r2SCAN ΔSCF on r2SCAN+rVV10 geometries predicts that a surface Ge atom (bonded to 4 Ge, and to Ti of the adsorbate; 1.7 Å below the adsorbate-free surface's top heavy atom) beside the adsorbed product of the step TiCl4 → TiCl3* + Cl* on clean Ge(100)-p(2×2) surface with asymmetric dimers (at a coverage of 0.78/nm²) (remark: its lab check passed, but had no case like this; a 3p hole stands in for the 3d one; the product may have lower forms) has an EB(Ge 3d5/2) (adsorbate-free surface E_vac = 0, calibrated to one experimental line) of 33.79 eV, a Ge 3d5/2 chemical shift referenced to the substrate's own Ge 3d5/2 line of -0.01 eV, an initial-state contribution to the Ge 3d5/2 core-level shift relative to the substrate peak of 0.02 eV and a Ge 3d5/2 XPS shift due to final-state effects, measured from the substrate's own peak of -0.03 eV.